DFT results

Compound & Case & Method & Remark & E(pre-reaction complex) − E(surface) − E(gas-phase reactant) [eV] & E$_{rxn}$ at the preferred site among those considered (non-interacting reactants to non-interacting products) [eV] \\
\hline
β-Si$_{3}$N$_{4}$(0001) functionalized with 6.0 NH$_{2}$ and 6.0 NH per square nanometer & reaction N-TaCl4* + N2H4 → N-TaCl3(NHNH2)* + HCl (co-reactant's ligand exchange; following N-H* + TaCl5 → N-TaCl4* + HCl; the grafted Ta is bonded to one N of the surface; one surface proton has also moved), simulation cell of area 1.50 nm² & rev-vdW-DF2//r²SCAN+rVV10 & not checked against measurements & -0.92 & 0.44 \\